Computed values

B2 PdBe (110) surface (Pm-3m) / PBE / vacuum work function: 5.02 eV
KPdTe (100) surface (P4/nmm) / r²SCAN+rVV10 / vacuum work function: 3.14 eV
η-Hf3N2 (R-3m), (01-15) surface / r2SCAN / vacuum work function: 3.27 eV
Hf2CuSb3 (P-4m2), (001) surface / r²SCAN+rVV10 / vacuum work function: 4.71 eV
beta-ZrNiH (021) surface (Cmcm), no spin / r²SCAN+rVV10 / vacuum work function: 4.14 eV
NbSnSb (010) surface (Fmmm) / r²SCAN+rVV10 / vacuum work function: 4.80 eV
LaIrP (110) surface (I4_1md) / PBE / vacuum work function: 3.42 eV
Y2BiO2 (101) surface (I4/mmm) / r2SCAN / vacuum work function: 3.94 eV